Computed values

isolated Tc⁰–Sb⁰ atom pair, lowest electronic state found, relative to the separate atoms; scalar-relativistic r2SCAN (remark: not checked against measurements); interaction potential at an internuclear distance of 0.35 Å: 8532.2 eV; interaction potential at an internuclear distance of 0.4 Å: 5862.3 eV; interaction potential at an internuclear distance of 0.45 Å: 4214.7 eV; interaction potential at an internuclear distance of 0.5 Å: 3131.3 eV; interaction potential at an internuclear distance of 0.6 Å: 1797.2 eV; interaction potential at an internuclear distance of 0.7 Å: 1034.0 eV
a-InGaZnO (In:Ga:Zn = 2:2:1), O atom (of a hydroxyl; neighbours Ga at 1.86 Å (which has 4 O), In at 2.31 Å (6 O), Zn at 2.39 Å (5 O); H at 0.973 Å; 0.97 Å from the defect) at interstitial H (charge +1; as a hydroxyl; nearest metals Ga at 2.4 Å, In at 2.5 Å, Zn at 2.8 Å, Ga at 2.9 Å and In at 3.4 Å); HSE06 on r2SCAN geometries (remark: such values missed their lab check; a learned potential made the glass); oxygen-17 quadrupolar coupling C_Q: -6.05 MHz; electric-field-gradient (EFG) asymmetry η: 0.85
am-Ga2O3, hydroxyl's O at interstitial H (charge +1); r2SCAN ΔSCF (remark: a learned potential made the glass; some sites include a lasting rearrangement of the glass); O 1s binding energy shift scatter (1σ, 16 sites): 0.36 eV
Cu on Mo's site in free-standing monolayer 2H-MoSe2; r2SCAN+rVV10 (remark: such values missed their lab check); (2−/−) charge transition level above the VBM: 1.91 eV; (2−/−) charge transition level below the CBM: -0.34 eV; (-1/-2) transition level referenced to vacuum: -3.67 eV
amorphous MoO3 with 4.1 OH per nm² (a model of molybdenum's native oxide), reaction Ru(tmm)(CO)3 → Ru(tmm)(CO)2* + CO (Ru(tmm)(CO)3 = tricarbonyl(trimethylenemethane)ruthenium) at a full inhibitor layer of 3-hexyne (bound by hexyne + H* → C6H11*; 2.7 per nm²), less one molecule per cell,, 1.46 nm² cell, gas at 10 Pa; transition-state theory on r2SCAN+rVV10 (remark: not checked against measurements; an unconfirmed saddle; one patch of a glass that a learned potential made; with estimated vibrations); base-10 logarithm of the per-site net rate in s⁻¹ at 150 °C, assuming no competing reactions: -14.9; base-10 logarithm of the per-site net rate in s⁻¹ at 250 °C, assuming no competing reactions: -12.1; base-10 logarithm of the per-site net rate in s⁻¹ at 350 °C, assuming no competing reactions: -10.2
dried non-crystalline SiO2 featuring exposed, strained Si sites and free OH groups at an areal density of 1.4 nm⁻², Mo(CO)6 adsorbed, 1.45 nm² cell, gas at 10 Pa; transition-state theory on rev-vdW-DF2//r2SCAN+rVV10 (remark: not checked against measurements; one patch of a glass that a learned potential made; the slab has a lower form); log10 of the equilibrium site occupancy (fraction of sites) by the intact molecule at 250 °C, neglecting reactions: -9.1
Mn substituting for Si at the coincidence interface of C54 TiSi2(001) with Si-terminated 3C-SiC(111), one solute atom per 0.59 nm², matched at 3:7 surface cells, rotated by 10.7°, SiC strained by 1.6% and 1%, with a the shortest axis and c the longest; r2SCAN (remark: this method missed its lab check; an idealized interface, with no sites tried inside the SiC); ΔW_sep per solute atom (Rice-Wang), solute on the TiSi2 fracture surface, negative for embrittlement: 0.33 eV; ΔW_sep (solute on the TiSi2 fracture surface): 0.09 J/m^2
amorphous Si3N4 surface with 4.3 NH2 nm⁻² and 4.3 NH nm⁻², reaction Mo(PhEt)2 → Mo(PhEt)* + PhEt (Mo(PhEt)2 = bis(ethylbenzene)molybdenum) at a full inhibitor layer of butanal (bound by butanal → C4H8O*; 0.9 per nm²), 1.16 nm² cell; ωB97M-V//r2SCAN+rVV10 (remark: not checked against measurements; its edge-sharing tetrahedra may be unusually reactive; one patch of a glass that a learned potential made; the separated products may be too high; the slab has a lower form); overall reaction energy, separated reactants to separated products: 1.39 eV